Computed values

| Crystal | Case | Theory | Remark | Activation energy of the reaction from the adsorbed state, from the local Arrhenius slope at 250 °C [eV] | log10 of the prefactor of the reaction from the adsorbed state in s⁻¹ at 250 °C | log10 of the rate constant from the adsorbed state in s⁻¹ at 250 °C | log kb (base 10, backward reaction, s⁻¹) at 250 °C | log10 γ (γ = reaction probability per collision) at 250 °C |
|---|---|---|---|---|---|---|---|---|
| OH-terminated amorphous HfO2 (6.7 OH nm⁻²) | reaction [C8H17S]* + Hf(NMe2)4 → NMe2* + [C8H17S]Hf(NMe2)3 (Hf(NMe2)4 = tetrakis(dimethylamido)hafnium) at a full inhibitor layer of 1-octanethiol (bound by OctSH + OH* → C8H17S* + H2O; 4.2 per nm²), less one molecule per cell,, surface cell area 1.19 nm², p = 10 Pa | transition-state theory on r²SCAN+rVV10 | not checked against measurements; from a constrained structure, not a true saddle; one patch of a glass that a learned potential made; the products lie above the transition state; with estimated vibrations | 0.69 | 7.5 | 0.9 | 12.8 | -12.3 |